Computed values

When a (001) film of MgZnO2 (about 9 Å thick ({100} on the underlying cubic axes), with Ca for the outermost Zn) is calculated with DFT (PBE), the EA is 1.37 eV.